Crystal & Case & Functional & Remark & Result \\
\hline
gaseous (1,3-cyclohexadiene)(methylcyclopentadienyl)iridium (Ir(MeCp)(chd)) & C atom (bonded to 3 H and C), isolated-molecule calculation & RPBE ΔSCF on r2SCAN+rVV10 geometries & its lab check passed, but lacked some of these elements & core-level C 1s binding energy (from the vacuum level, calibrated to one measured line) 290.54 eV; core-level C 1s binding-energy shift (relative to C bonded to 4 H in gaseous CH4) -0.30 eV \\
Si(100)-(2×1), with one H on each dimer atom & C atom (in C2H6N; bonded to 3 H and N; one of 2 alike) of reacted Sn(NMe2)4 (split into C6H18N3Sn (on Si) and C2H6N (on Si)), coverage 0.85 per nm² & r2SCAN ΔSCF on r2SCAN+rVV10 geometries & its lab check passed, but had no case like this; other products may be lower & core-level C 1s binding energy (from the vacuum level of the adsorbate-free surface, calibrated to one measured line) 289.80 eV \\
gaseous triisobutylaluminium (Al(iBu)3) & C atom (bonded to H and 3 C; one of 3 alike), isolated molecule & PBEsol ΔSCF on r2SCAN+rVV10 geometries & its lab check passed, but lacked some of these elements & core-level C 1s binding energy (from the vacuum level, calibrated to one measured line) 290.47 eV; core-level C 1s binding-energy shift (relative to C bonded to 4 H in gaseous CH4) -0.37 eV \\
clean C54-TiSi2(001) & C atom (in C12H29N3Ta; bonded to N and 3 C) of reacted Ta(NtBu)(NEt2)3 (split into C12H29N3Ta (on Si and Ti) and C4H10N (on Si and Ti)), θ = 0.64 nm⁻² & PBEsol ΔSCF on r2SCAN+rVV10 geometries & its lab check passed, but had no case like this; the thin slab distorts; the surface is metastable, as it has a lower form; other products may be lower & core-level C 1s binding energy (from the Fermi level, calibrated to one measured line) 286.36 eV \\
dried amorphous SiO2 surface with strained, exposed Si and a free OH density of 1.4 nm⁻² & C atom (in C8H11O2Si; bonded to H and 2 C; one of 5 alike) of reacted SiPh(OMe)3 (split into C8H11O2Si (on O) and CH3O (on Si)), θ = 0.69 nm⁻² & HSE06 ΔSCF on r2SCAN+rVV10 geometries & its lab check passed, but had no case like this; one small patch, and a learned potential made the glass; the surface is metastable, as it has a lower form; other products may be lower & core-level C 1s binding energy (from the vacuum level of the adsorbate-free surface, calibrated to one measured line) 289.58 eV \\
clean (10-10)-oriented AlN surface & C atom (bonded to 2 H, O and C) of intact adsorbed EtOH, θ = 1.08 nm⁻² & PBEsol ΔSCF on r2SCAN+rVV10 geometries & its lab check passed, but had no case like this; at best metastable, as a reacted form is lower & core-level C 1s binding energy (from the vacuum level of the adsorbate-free surface, calibrated to one measured line) 292.23 eV \\
bare RuAl(110) & C atom (bonded to 3 H and In) of intact adsorbed InMe3, coverage 1.00 per nm² & RPBE ΔSCF on r2SCAN+rVV10 geometries & its lab check passed, but had no case like this; at best metastable, as a reacted form is lower & core-level C 1s binding energy (from the Fermi level, calibrated to one measured line) 283.19 eV \\
clean W(110) surface & C atom (bonded to 3 H and C; one of 2 alike) of intact adsorbed iPrOH, θ = 0.88 nm⁻² & r2SCAN ΔSCF on r2SCAN+rVV10 geometries & its lab check passed, but had no case like this; the hole is probably overscreened in this small cell & core-level C 1s binding energy (from the Fermi level, calibrated to one measured line) 285.38 eV \\
bare β-Si3N4(0001) & C atom (bonded to H and 2 C, and to Si of the surface; one of 2 alike) of intact adsorbed pyridine, coverage 0.67 per nm² & HSE06 ΔSCF on r2SCAN+rVV10 geometries & its lab check passed, but had no case like this; the surface is metastable, as it has a lower form & core-level C 1s binding energy (from the vacuum level of the adsorbate-free surface, calibrated to one measured line) 289.63 eV \\
CoSi2(111) without adsorbates, its outer trilayer consisting of one Co plane between two Si planes & C atom (bonded to 2 H, C and Al, and to Co of the surface) of intact adsorbed AlEt3, θ = 0.91 nm⁻² & PBEsol ΔSCF on r2SCAN+rVV10 geometries & its lab check passed, but had no case like this; at best metastable, as a reacted form is lower & core-level C 1s binding energy (from the Fermi level, calibrated to one measured line) 284.12 eV \\
uncovered, distorted (100) face of TaN in its cubic phase & C atom (in C5H7O; bonded to 2 C, and to Ta of the surface) of reacted acetylacetone (enol) (split into C5H7O (on Ta) and OH (on Ta)), θ = 0.65 nm⁻² & RPBE ΔSCF on r2SCAN+rVV10 geometries & its lab check passed, but had no case like this; the thin slab distorts; the surface is metastable, as it has a lower form; the slab is probably too thin, so it may be 0.4 eV off; other products may be lower & core-level C 1s binding energy (from the Fermi level, calibrated to one measured line) 282.74 eV \\
clean Rh(111) surface & C atom (in C4H4S; bonded to H and 2 C, and to Rh of the surface; one of 2 alike) of reacted thiophene (rearranged), θ = 1.01 nm⁻² & RPBE ΔSCF on r2SCAN+rVV10 geometries & its lab check passed, but had no case like this; other products may be lower & core-level C 1s binding energy (from the Fermi level, calibrated to one measured line) 284.13 eV \\
bare Mo(110) & C atom (bonded to 3 H and C) of intact adsorbed SiMe3(OEt), coverage 0.89 per nm² & r2SCAN ΔSCF on r2SCAN+rVV10 geometries & its lab check passed, but had no case like this & core-level C 1s binding energy (from the Fermi level, calibrated to one measured line) 285.23 eV \\
pristine am-InGaZnO4 surface & C atom (bonded to 2 H, N and C) of intact adsorbed (3-dimethylaminopropyl)dimethylindium, θ = 0.86 nm⁻² & PBEsol ΔSCF on r2SCAN+rVV10 geometries & its lab check passed, but had no case like this; one small patch, and a learned potential made the glass; partly dissociated, with a bond stretched by over 18%; at best metastable, as a reacted form is lower & core-level C 1s binding energy (from the vacuum level of the adsorbate-free surface, calibrated to one measured line) 292.24 eV \\
gaseous neopentane & C atom (bonded to 4 C), isolated-molecule calculation & HSE06 ΔSCF on r2SCAN+rVV10 geometries & - & core-level C 1s binding energy (from the vacuum level, calibrated to one measured line) 290.75 eV; core-level C 1s binding-energy shift (relative to C bonded to 4 H in gaseous CH4) -0.09 eV \\
clean Ru(0001) surface & C atom (in C6H6N; bonded to H and 2 C, and to Ru of the surface; C-C 1.43 to 1.44 Å, C-surface Ru 2.17 Å; one of 3 alike) of the adsorbed product of the step aniline → NHPh* + H* (aniline dissociates at a bond to H), θ = 0.99 nm⁻² & PBEsol ΔSCF on r2SCAN+rVV10 geometries & its lab check passed, but had no case like this; the product may have lower forms & core-level C 1s binding energy (from the Fermi level, calibrated to one measured line) 284.28 eV \\
bare TiN(100) & C atom (bonded to 3 H and C; one of 3 alike) of intact adsorbed NEt3, coverage 0.86 per nm² & r2SCAN ΔSCF on r2SCAN+rVV10 geometries & its lab check passed, but had no case like this; the hole is probably overscreened in this small cell & core-level C 1s binding energy (from the Fermi level, calibrated to one measured line) 286.36 eV \\
gaseous ethylamine (EtNH2) & C atom (bonded to 3 H and C), isolated-molecule calculation & r2SCAN ΔSCF on r2SCAN+rVV10 geometries & - & core-level C 1s binding energy (from the vacuum level, calibrated to one measured line) 290.60 eV; core-level C 1s binding-energy shift (relative to C bonded to 4 H in gaseous CH4) -0.24 eV; initial-state part of the C 1s shift (relative to C bonded to 4 H in gaseous CH4) 0.17 eV; final-state (screening) part of the C 1s shift (relative to C bonded to 4 H in gaseous CH4) -0.41 eV \\
a-HfO2 (6.7 OH/nm²) & C atom (in C5H9O2; bonded to 2 O and C) of reacted tBuCOOH (split into C5H9O2 (on Hf) and H (on O)), θ = 0.84 nm⁻² & r2SCAN ΔSCF on r2SCAN+rVV10 geometries & its lab check passed, but had no case like this; one small patch, and a learned potential made the glass; other products may be lower; less sure, as electrons probably drifted into a level that the hole pulls down & core-level C 1s binding energy (from the vacuum level of the adsorbate-free surface, calibrated to one measured line) 292.79 eV \\
Ir(111)-(2×2)-O (θ = 1/4, fcc sites) & C atom (bonded to 3 H and C) of intact adsorbed acetic acid, θ = 0.98 nm⁻² & PBEsol ΔSCF on r2SCAN+rVV10 geometries & at best metastable, as a reacted form is lower; the hole is probably overscreened in this small cell & core-level C 1s binding energy (from the Fermi level, calibrated to one measured line) 285.40 eV \\
clean Co(0001) surface & C atom (bonded to H and 2 C, and to Co of the surface; one of 3 alike) of intact adsorbed benzene, θ = 1.19 nm⁻² & PBEsol ΔSCF on r2SCAN+rVV10 geometries & its lab check passed, but had no case like this & core-level C 1s binding energy (from the Fermi level, calibrated to one measured line) 284.32 eV \\
hydroxylated α-Al2O3(0001) surface with 15.3 bridging OH groups per nm² & C atom (in C10H14IrO4; bonded to 3 H and C; one of 4 alike) of the adsorbed product of the step O-H* + Ir(acac)3 → O-Ir(acac)2* + Hacac, θ = 0.73 nm⁻² & HSE06 ΔSCF on r2SCAN+rVV10 geometries & its lab check passed, but had no case like this; the product may have lower forms & core-level C 1s binding energy (from the vacuum level of the adsorbate-free surface, calibrated to one measured line) 289.40 eV \\
amorphous Si2N2O with 1.7 NH2, 3.4 OH and 3.4 NH per nm² & C atom (in C5HF6O2, which has no bond to the surface; bonded to 3 F and C; one of 2 alike) of reacted hexafluoroacetylacetone (enol) (split into C5HF6O2 (with no bond to the surface) and H (on N)), θ = 0.85 nm⁻² & HSE06 ΔSCF on r2SCAN+rVV10 geometries & its lab check passed, but had no case like this; one small patch, and a learned potential made the glass; the surface is metastable, as it has a lower form; other products may be lower & core-level C 1s binding energy (from the vacuum level of the adsorbate-free surface, calibrated to one measured line) 296.79 eV \\
clean Ta(110) surface & C atom (in C8H10O2Ru; bonded to O and Ru, and to 3 Ta of the surface; one of 2 alike) of the adsorbed product of the step Ru(dmbd)(CO)3 → Ru(dmbd)(CO)2* + CO* (dmbd = 2,3-dimethylbutadiene), θ = 0.81 nm⁻² & PBEsol ΔSCF on r2SCAN+rVV10 geometries & its lab check passed, but had no case like this; the product may have lower forms & core-level C 1s binding energy (from the Fermi level, calibrated to one measured line) 284.66 eV \\
gaseous benzotriazole & C atom (bonded to H and 2 C; C-C 1.38 to 1.39 Å), isolated-molecule calculation & PBEsol ΔSCF on r2SCAN+rVV10 geometries & - & core-level C 1s binding energy (from the vacuum level, calibrated to one measured line) 290.85 eV; core-level C 1s binding-energy shift (relative to C bonded to 4 H in gaseous CH4) 0.01 eV \\
gaseous 4-methylamino-3-penten-2-one (Hacnac) & C atom (bonded to H and 2 C), isolated-molecule calculation & RPBE ΔSCF on r2SCAN+rVV10 geometries & - & core-level C 1s binding energy (from the vacuum level, calibrated to one measured line) 289.26 eV; core-level C 1s binding-energy shift (relative to C bonded to 4 H in gaseous CH4) -1.58 eV \\
hydroxylated w-ZnO(0001) with a bridging OH coverage of 5.6 nm⁻² & C atom (bonded to 2 H, O and C) of intact adsorbed EtOH, θ = 0.92 nm⁻² & HSE06 ΔSCF on r2SCAN+rVV10 geometries & the slab has an unscreened polarization field; the slab's own field lowers the top's lines by roughly 0.2 eV against the substrate's; at best metastable, as a reacted form is lower; a bond of the surface opens & core-level C 1s binding energy (from the vacuum level of the adsorbate-free surface, calibrated to one measured line) 290.12 eV \\
monoclinic ZrO2(-111) hydroxylated to 4.5 bridged OH groups/nm² & C atom (in C2H5S; bonded to 2 H, C and S) of the adsorbed product of the step OH* + EtSH → SEt* + H2O, θ = 0.75 nm⁻² & r2SCAN ΔSCF on r2SCAN+rVV10 geometries & its lab check passed, but had no case like this; the product may have lower forms & core-level C 1s binding energy (from the vacuum level of the adsorbate-free surface, calibrated to one measured line) 289.35 eV \\
gaseous bis(1-dimethylamino-2-methyl-2-propoxo)germanium (Ge(dmamp)2) & C atom (bonded to 3 H and N; the lower in binding energy of 2 such; one of 2 alike), isolated-molecule calculation & HSE06 ΔSCF on r2SCAN+rVV10 geometries & - & core-level C 1s binding energy (from the vacuum level, calibrated to one measured line) 290.87 eV; core-level C 1s binding-energy shift (relative to C bonded to 4 H in gaseous CH4) 0.03 eV \\
gaseous butanal & C atom (bonded to 3 H and C), isolated-molecule calculation & r2SCAN ΔSCF on r2SCAN+rVV10 geometries & - & core-level C 1s binding energy (from the vacuum level, calibrated to one measured line) 290.79 eV; core-level C 1s binding-energy shift (relative to C bonded to 4 H in gaseous CH4) -0.05 eV; initial-state part of the C 1s shift (relative to C bonded to 4 H in gaseous CH4) 0.44 eV; final-state (screening) part of the C 1s shift (relative to C bonded to 4 H in gaseous CH4) -0.49 eV \\
bare (100)-oriented germanium surface with asymmetric dimers in a primitive (2×2) pattern & C atom (bonded to 3 H and C; one of 2 alike) of intact adsorbed iPrOH, θ = 0.78 nm⁻² & PBEsol ΔSCF on r2SCAN+rVV10 geometries & - & core-level C 1s binding energy (from the vacuum level of the adsorbate-free surface, calibrated to one measured line) 289.74 eV \\